Within DFT (r2SCAN), Cu2CN2 (I4/mmm, No. 139) (-1.5% isotropic strain within the (100) plane) is found to have a calculated minimum direct band gap of 1.362 eV.